[r2SCAN+rVV10] α-cristobalite SiO2(101) with 4.9 single silanols per nm², band of the bend of OH bonded to Si (mixed with the Si-O stretch of OH bonded to Si; motion of the slab's own bonds; one mode per cell) at the reacting site before the step O-H* + Ir(EtCp)(cod) → O-Ir(cod)* + EtCpH (cod = 1,5-cyclooctadiene), 1.6 nm² cell (remark: not checked against measurements): IR band intensity per simulation cell (electric field along the surface normal) = 2.2 km/mol